DFT results

monoclinic H₄MgCdO₄ in C2/m, No. 12, freestanding sheet, 1 layer thick | PBE+D3(BJ) | m_e*: 0.53 mₑ